Task: estimate the ωB97M-V//ωB97X-D3(BJ) result for the gas-phase ion-pair formation e⁻ + Sn(NH2) → Sn⁺ + NH2⁻ + e⁻ (remark: not checked against measurements).
Answer: thermochemical threshold at 0 K 9.39 eV

Q: What does HISS give for H_i in low-density a-InGaZnO4 (ρ = 5.24 g/cm³) (mean over sites, Fermi level at the conduction band minimum, against ½H2) (remark: a learned potential made the glass; not checked against measurements)?
A: The formation energy in charge state +1 is -0.32 eV and the DFE in charge state -1 (hydride only in charge state -1) is 0.54 eV.

Task: estimate the r2SCAN result for an O atom (bonded to 3 In and 1 Ga at 1.90 to 2.35 Å) in amorphous indium gallium oxide with an atomic In:Ga ratio of 3:1 (defect-free, quenched sample 3) (remark: such values missed their lab check; a learned potential made the glass).
Answer: ¹⁷O NMR quadrupolar coupling parameter C_Q -3.11 MHz and quadrupole asymmetry parameter η 0.48

Q: What does r²SCAN+rVV10 give for tetragonal (P42/nmc) ZrO2 with La on 12.5% of the cation sites and compensating vacancies on 3.12% of the O sites, with the dopants clustered on neighbouring sites (stress-free, Zr28La4O62 cell) (remark: not checked against measurements; the tetragonal cell is distorted, and is tetragonal only on average; the atoms moved further after the cell was relaxed, which leaves some stress)?
A: The Hill-averaged bulk modulus is 188 GPa and the shear modulus (Voigt–Reuss–Hill average) is 74 GPa.

Q: What does ωB97X-D3(BJ) give for the transition state of the gas-phase ligand exchange Rh(C2H4)2Cp + Al(CH3)3 → Rh(C2H4)2(CH3) + Al(CH3)2Cp (singlet path, step 2 of 2)?
A: The absolute value of the imaginary frequency is 93 cm⁻¹, the r(Rh–Al) for the extra bond linking the two reactants is 2.47 Å, the Mayer bond index of the additional Rh–Al bond joining the two reactants is 0.37 and the Hirshfeld charge of the first reactant fragment is 0.11 e.

Task: estimate the RPBE + Boltzmann transport result for Al5Mo in R-3c (remark: the same calculation in r2SCAN missed its lab check).
Answer: electrical resistivity due to phonon scattering at 373 K, current along a 28.7 μΩ cm, phonon-limited electrical resistivity along c at 373 K 28.6 μΩ cm and average electrical resistivity over crystal directions at 373 K, phonon scattering only 28.7 μΩ cm

Task: estimate the LAK + Boltzmann transport with a constant mean free path result for CaIr3Si7 in R-3c (r2SCAN structure) (remark: the same calculation in r2SCAN missed its lab check).
Answer: normal Hall coefficient at 295 K (low field along a, negative for n-type conduction) 3.06 ×10⁻¹⁰ m³/C, low-field ordinary Hall coefficient RH at 295 K for B ∥ c 8.08 ×10⁻¹⁰ m³/C and direction-averaged ordinary low-field Hall coefficient RH at 295 K (negative for electrons) 4.74 ×10⁻¹⁰ m³/C

Task: estimate the r²SCAN+rVV10 result for ZrO2:La,Ta (3.12 and 3.12 cat%, respectively) in the monoclinic P21/c phase (stress-free, one quasi-random Zr30LaTaO64 cell).
Answer: εr^S (static, mean) 20.5, lowest principal static dielectric constant at constant strain 16.6, intermediate principal component of the static permittivity tensor (clamped) 21.6 and highest principal component of the static clamped-strain permittivity 23.3

Task: estimate the HSE06 (relaxed in HSE06) result for interstitial H in non-crystalline Ga-Zn oxide of metal ratio Ga:Zn = 1:1 (Fermi level at the conduction band minimum, against ½H2) (remark: a learned potential made the glass; not checked against measurements; some of its traps are shallow in r2SCAN, and may ionise in a larger cell).
Answer: standard deviation of the formation energy over sites, charge state -1 0.31 eV

Task: estimate the r²SCAN+rVV10 result for rutile TiO2 with 2 Ti replaced by Al and 1 oxygen vacancy in a supercell of 16 formula units (lowest arrangement found, (110) film at +1% biaxial strain, space group Cm, the ideal rutile cell's axes a ≤ b) (remark: not checked against measurements; the rutile cell can't hold a distortion that may lower it; for one orientation of the dopants; undoped rutile TiO2 comes out much too soft; includes local shifts around the defects).
Answer: site-averaged Ti polar displacement δa 0.036 Å, mean polar displacement Δ_Ti along b 0.036 Å and mean polar displacement Δ_Ti along c 0.038 Å

Task: estimate the B2GP-PLYP-D3(BJ)//ωB97X-D3(BJ) result for the dissociation of an isolated BCl2(OH2) molecule into BCl(OH2) and Cl⁻ upon capture of a free electron (remark: not checked against measurements; a ligand is only loosely held, with no true bond).
Answer: thermochemical threshold at 0 K 0.17 eV

Q: What does r2SCAN give for Sn migration by the vacancy mechanism in ZrN in Fm-3m (on N's site, paired with a vacancy of N)?
A: The Bader charge on Sn at the saddle point is -1.50 e, the μ(Sn) at the transition state is 0.0 μ_B, the relaxation volume ΔV_rel at the transition state is 31.7 Å^3, the minimum Sn-Zr distance at the transition state is 2.52 Å and the minimum Sn-N distance at the transition state is 3.12 Å.

Q: What does LAK on r²SCAN geometries give for an O atom (bonded to 1 Ga and 3 Zn at 1.91 to 2.12 Å) in amorphous gallium zinc oxide with an atomic Ga:Zn ratio of 1:5 (defect-free, quenched sample 2) (remark: such values missed their lab check; a learned potential made the glass)?
A: The ¹⁷O NMR quadrupolar coupling parameter C_Q is 2.31 MHz.

Q: What does r²SCAN+rVV10 give for anatase TiO2:Ce (2 Ce_Ti per 8 f.u.) (one quasi-random cell, stress-free, space group P-1) (remark: not checked against measurements; the anatase cell is partly reconstructed)?
A: The shortest crystallographic axis length is 3.725 Å, the middle lattice parameter is 3.845 Å, the largest unit cell length is 10.607 Å, the cell volume divided by the number of formula units is 37.32 Å^3 and the Δr_max from ideal atomic positions is 1.24 Å.

Q: What does ωB97M-V//ωB97X-D3(BJ) give for the gas-phase dissociation CF3CH2CF3⁻ (rearranged) → CF3CH2CF2⁻ + F (parent molecule: 1,1,1,3,3,3-hexafluoropropane) (remark: not checked against measurements; the ion is at best metastable)?
A: The dissociation energy at 0 K is 3.44 eV.

Task: estimate the HISS result for the F-for-O substitution in amorphous In-Zn oxide with 1 In to every 5 Zn (at an O site originally bonded to Zn at 1.98 Å, Zn at 2.01 Å, In at 2.16 Å, In at 2.23 Å, Fermi level at the conduction band minimum, against ½F2 and ½O2) (remark: a learned potential made the glass; not checked against measurements; one site in one model).
Answer: formation energy in charge state +1 -0.69 eV

Task: estimate the ωB97M-V//ωB97X-D3(BJ) result for the gas-phase dissociation InH2(SiMe3)⁻ → InH(SiMe3)⁻ + H (remark: not checked against measurements).
Answer: dissociation energy at 0 K 2.28 eV

Q: What does rev-vdW-DF2 give for a lone H adatom on free-standing phosphorene-like (puckered) monolayer GeS (remark: such values missed their lab check)?
A: The charge-state transition level (+/-) referenced to the VBM is 0.94 eV, the charge-state transition level (+/-) under the CBM is 0.72 eV and the absolute (+1/-1) transition level (vacuum level = 0) is -4.22 eV.

Task: estimate the HSE06//r²SCAN+rVV10 result for the reaction HF(g) → F(surface) + 1/2 H2(g) on initially bare Si(100), with buckled dimers (p(2×2)), after adsorbing 3.4 F per nm² (1.18 nm² cell) (remark: r2SCAN+rVV10 missed its lab check on metals).
Answer: cumulative average reaction energy up to this coverage, starting from zero -1.87 eV

Task: estimate the RPBE//r²SCAN+rVV10 result for the reaction Al* + 3 F* + 3 SiI4(g) → AlI3(g) + 3 SiFI3(g) at the added Al atom (originally bonded to 5 F) on defective α-AlF3(01-12) surface with one AlF3 added as an ad-unit (1.92 nm² cell) (remark: r2SCAN+rVV10 missed its lab check on which materials etch).
Answer: overall reaction energy per atom removed 1.19 eV

Task: estimate the HSE06 on r²SCAN geometries result for a Ga atom (bonded to 4 O; 3.46 Å from the defect) at an O vacancy holding two H (charge 0; as two H on metals; the missing O was bonded to 3 Ga; nearest metals Ga at 1.8 Å, Ga at 1.8 Å, Ga at 2.5 Å, Ga at 3.1 Å and Ga at 3.5 Å) in Ga2O3 in the amorphous phase (remark: such values missed their lab check; a learned potential made the glass).
Answer: quadrupole interaction constant C_Q of the ⁷¹Ga nucleus 14.7 MHz

Q: What does rev-vdW-DF2 give for the band of the bend of OH bonded to Si (mixed with the motion of the slab's own bonds; Si-O stretch of OH bonded to Si; the higher in wavenumber of 2 such; 3 modes per cell) at the reacting site before the step O-H* + HfCl4 → O-HfCl3* + HCl on α-cristobalite SiO2(101) surface with 4.9 single silanol groups per nm² (1.6 nm² cell) (remark: such values missed their lab check in r2SCAN+rVV10)?
A: The harmonic band position averaged over modes with intensities as weights is 976 cm⁻¹.

Q: What does r2SCAN give for an O atom (bonded to 3 Ga; 2.85 Å from the defect) at an O vacancy holding two H (charge +2; as one H on metal and a hydroxyl; the missing O was bonded to 3 Ga; nearest metals Ga at 1.8 Å, Ga at 1.9 Å, Ga at 2.2 Å, Ga at 3.4 Å and Ga at 3.7 Å) in amorphous Ga-Zn oxide (Ga:Zn = 5:1) (remark: not checked against measurements; a learned potential made the glass; without the cell's charged background, about 0.2 eV higher per unit of positive charge; with the core hole its sign may differ)?
A: The ΔEB(O 1s, initial state) with respect to the pristine-film O average is 0.83 eV and the ΔEB(O 1s, initial state) with respect to the same site in the defect-free cell is 0.24 eV.

Q: What does a mean-field microkinetic model on r²SCAN+rVV10//rev-vdW-DF2 (worse than guessing on published processes) give for thermal ALD of Rh on Rh(111) from Rh(acac)3, then H2 (doses: 10 Pa for 2 s then 100 Pa for 10 s, with 5 s purges, acac: acetylacetonate) (remark: this model missed its lab check; the model has no sink for the precursor's carbon, so any that stays limits growth; the slab's lower magnetic state isn't used; no growth of Rh; that may be false, as this functional puts deposition too far uphill)?
A: The net Rh GPC at 100 °C is 0.00 atoms/nm² and the net Rh GPC at 200 °C is 0.081 atoms/nm².